First-principles data

With rev-vdW-DF2, we obtain for the reaction CH3OH* → CH3O* + H* on Mo(110) precovered with 2.3 (EtCp) per nm² (1.75 nm² cell) a breaking O-H bond distance at the TS of 1.26 angstrom, a TS imaginary mode frequency with a frozen slab (absolute value) of 1177 cm-1, a net Bader charge on the adsorbate in the activated complex of -0.51 e and a zero-point energy contribution to the forward activation barrier of -0.18 eV.